CrSb₃Se₄S₄ (#12) by vdW-DF-C09 (remark: doubtful: it includes the strain energy of another functional's geometry) → energy of mixing from CrSb3S8 and CrSb3Se8 in the R-3m structure 2.111 meV/atom